{"formula": "As2Ga3InP2", "sg": "R3m, No. 160", "case": "at 8 gigapascals", "xc": "PET-OMAD-S (machine-learned potential)", "V/N [Å³/atom]": 20.6}
{"formula": "O3RbRu", "sg": "R-3m, No. 166", "xc": "SevenNet-l3i5 (machine-learned potential)", "min. optical phonon freq. at Γ (imag. as negative) [cm⁻¹]": -143.8}
{"formula": "Ga2Al4P3As3", "sg": "Pm", "case": "-0.5% biaxial strain in the (001) plane", "xc": "GFN1-xTB (tight binding)", "strain energy per atom [meV atom⁻¹]": 0.484, "mean biaxial stress (tension positive) [GPa]": -0.715}
{"formula": "SrCF", "sg": "C2/m", "case": "-4.5% biaxial strain in the (001) plane, other dimensions held", "xc": "SCAN+rVV10", "theoretical lowest direct bandgap [eV]": 3.999}
{"formula": "La4Pd3Rh", "sg": "P-1, No. 2", "case": "P1-ordered, unlike-pair fraction 50%", "xc": "r2SCAN+SOC", "remark": "doubtful: it includes the strain energy of another functional's geometry", "energy per atom referenced to the Cm atomic arrangement [meV atom⁻¹]": -3.314}
{"formula": "CsH5KN", "sg": "Cm, No. 8", "xc": "GGA-PBEsol", "enthalpy of formation [eV per atom]": -0.28}
{"formula": "CH7F5N6O2S", "sg": "P-1, No. 2", "xc": "r2SCAN+D3(BJ)", "a-axis length [Å]": 6.855, "unit cell dimension b [Å]": 7.708, "c lattice constant [Å]": 8.367, "mass density [g/cm^3]": 2.091, "⟨dNN⟩ [Å]": 1.233, "minimum first-shell distance around O [Å]": 1.244}
{"formula": "Co5Ni2", "sg": "I4/mmm, No. 139", "case": "at 2 gigapascals", "xc": "optPBE-vdW", "magnetization M [μB per atom]": 1.31}